crystal  symmetry  system  functional  remark  result
Ti-doped β-Ga2O3 (C2/m, 4.17% of Ga sites substituted, 1.6×10²¹ cm⁻³)  -  periodic array of neutral dopants, site beside 6 O, at the undoped r2SCAN lattice, site symmetry m, no spin-orbit coupling  TASK on r²SCAN geometries  not checked against measurements  theoretical mean energy of the majority-spin Ti d level in the gap (above the valence band edge) 3.94 eV; theoretical bottom of the majority-spin Ti d level in the gap (above the valence band edge) 3.92 eV; theoretical top of the majority-spin Ti d level in the gap (above the valence band edge) 3.96 eV; filling of the majority-spin Ti d level in the gap 100 %; share on Ti of the majority-spin Ti d level in the gap 89 %
quartz (SiO2)  P3221  technetium at the silicon position, charge +2, spin 1/2, about C2 symmetry, nucleus: Tc with 4 O at 1.74 to 1.75 Å, part of the defect and with the most spin  HSE06 hybrid DFT  transition-metal guests' couplings missed their lab check; the orbital term is left out, and may be large  axial ⁹⁹Tc hyperfine coupling b (A∥ = a + 2b) 112 MHz
half-monolayer (2×1) phase of O in triply coordinated sites on Mo(110)  -  Hf atom (bonded to 4 F, and to 2 O of the surface) of intact adsorbed HfF4, coverage 0.89 per nm²  r²SCAN on r²SCAN+rVV10 geometries  -  Bader charge of Hf (ground state) 2.74 e; Bader charge of Hf (with the core hole, counting its charge) 2.83 e; adsorbate's gain of Bader electrons with the core hole (which overstates the charge transfer) 0.65
bond scission in CCN* to give CN* and a carbon adatom on the Ru/Si-terminated (110) facet of RuSi in its CsCl-type phase  -  -  harmonic transition-state theory on rev-vdW-DF2  this method missed its lab check on barriers  log10 of the forward rate constant in s⁻¹ (200 °C) -1.0; log10 of the forward rate constant in s⁻¹ (300 °C) 1.4; log10 of the forward rate constant in s⁻¹ (400 °C) 3.1; log10 of the backward rate constant in s⁻¹ (300 °C, per site at unit coverages) 3.5
GaP  -  sodium at the gallium position, charge -2, no free-carrier scattering, 1e20 defects/cm³, 300 K, relaxation-time approximation  PBEsol (partly with r²SCAN force constants) + T-matrix and Boltzmann transport  the same calculation in r2SCAN missed its lab check on dopants that give free carriers; the defect's scattering is probably a little low  phonon frequency (below which 50% of the heat is carried) 1.4 THz; phonon mean free path (below which 50% of the heat is carried) 200 nm
polar orthorhombic (Pca21) Hf0.5Zr0.5O2 with Gd on 12.5% of the cation sites and compensating vacancies on 3.12% of the O sites  -  (001) film at -2% biaxial strain, one quasi-random Hf14Zr14Gd4O62 cell  r²SCAN+rVV10  not checked against measurements  mean static permittivity (at fixed strain) 22.8; static permittivity normal to the film (at fixed strain) 26.3; mean optical permittivity 4.78; static permittivity along the long axis a (at fixed strain) 19.7; static permittivity along b (at fixed strain) 22.3; static permittivity along the polar axis c (at fixed strain) 26.3
InGaZnO4 in a low-density amorphous state at 4.75 g/cm³  -  O atom (of a hydroxyl; neighbours Zn at 2.08 Å (which has 4 O), Zn at 2.13 Å (4 O), In at 2.17 Å (5 O); H at 0.971 Å; 0.97 Å from the defect) at interstitial H (charge -1; as a hydroxyl; nearest metals Zn at 2.5 Å, In at 2.6 Å, Zn at 2.6 Å, In at 3.0 Å and Zn at 3.0 Å)  r2SCAN meta-GGA  such values missed their lab check; a learned potential made the glass; it may ionize in a larger cell; metals trap two of the electrons, and in HSE06 such forms are almost never as stable as charge +1  quadrupole coupling C_Q of ¹⁷O -6.33 MHz; field-gradient asymmetry η 0.55
a free-standing (001) film of 6 cation layers cut from polar orthorhombic (Pca21) Hf0.5Zr0.5O2  -  polar axis c, Hf and Zr in alternate planes, with 1 × (O replaced by N on the positive face and O replaced by F on the negative face) per 26 Å² cell  one-shot HSE06 on r²SCAN+rVV10 orbitals and geometries  not checked against measurements; rough, as the bare film leaves this phase  energy change from the bare film (per pair of charges put on the faces, taking up HF and NH3 and giving off H2O, negative if favorable) 2.322 eV
a-InGaZnO (In:Ga:Zn = 10:1:1)  -  O atom (neighbours Ga at 1.83 Å (which has 4 O), In at 2.11 Å (5 O), In at 2.14 Å (6 O)), defect-free, quenched sample 4, 1 eV broadening, energy scale calibrated to ZnO's measured peak  r²SCAN with a full core hole  not checked against measurements; a learned potential made the glass  peak cross-section of the O K-edge absorption (1st of 3 peaks) 1.05 Mb; peak cross-section of the O K-edge absorption (2nd of 3 peaks) 0.71 Mb; peak cross-section of the O K-edge absorption (3rd of 3 peaks) 0.69 Mb
gaseous Zr(OMe)3(SMe)  -  name: (methanethiolato)trimethoxozirconium  r²SCAN-D4//ωB97X-D3(BJ)  not checked against measurements; the ion is at best metastable; a dipole-bound anion wouldn't show in this basis  adiabatic electron affinity -0.01 eV
hexagonal BaTiS3  P63/mmc  r2SCAN structure  DFT (PBEsol)  its Fermi surface is small, so slight doping could change this greatly; it has a gap, or nearly one, in some functional, so may be no metal  ballistic conductance per area (across the (0001) plane) 0.0618 ×10¹⁵ S/m²; ballistic conductance per area (across the (10-10) plane) 0.0384 ×10¹⁵ S/m²; ballistic conductance per area (across the (11-20) plane) 0.0387 ×10¹⁵ S/m²; ballistic conductance per area (across the (10-11) plane) 0.0521 ×10¹⁵ S/m²
TaH2* dissociation to TaH* + H* over ε-TaN(10-11) with N termination  -  -  r²SCAN+rVV10//rev-vdW-DF2  this method puts whole depositions too far uphill  reaction energy (each species adsorbed separately) 0.08 eV
tetragonal Co2ScSi2  I4/mmm  -  PBEsol + Boltzmann transport  the same calculation in r2SCAN missed its lab check  phonon-limited resistivity at 373 K (along a) 29.1 μΩ cm; phonon-limited resistivity at 373 K (along c) 13.6 μΩ cm; phonon-limited resistivity at 373 K (averaged over directions) 21.1 μΩ cm
freestanding (011)-oriented HfO2 thin film 16 cation layers thick, cut from the ferroelectric orthorhombic Pca2_1 phase  -  polar axis c, bare, faces named by its polarization as cut  r²SCAN+rVV10  not checked against measurements; the film left that phase as it relaxed, and what it became depends on the search; the phase may yet survive in DFT; a lower form may have been missed  mean bond length of O bound to 3 cations (at the polarization's positive face) 2.14 Å; mean Bader charge of O bound to 3 cations (at the polarization's positive face) -1.31 e
the gas-phase dissociative ionization e⁻ + Si(NCO)4 → Si(NCO)3⁺ + NCO + 2 e⁻  -  -  ωB97M-V//ωB97X-D3(BJ)  not checked against measurements  thermochemical threshold energy at 0 K 12.47 eV
a-InGaZnO (In:Ga:Zn = 2:1:1)  -  O atom (bonded to 4 In at 2.17 to 2.26 Å), defect-free, quenched sample 3  r²SCAN with semicore states  such values missed their lab check; a learned potential made the glass  quadrupole coupling C_Q of ¹⁷O 2.61 MHz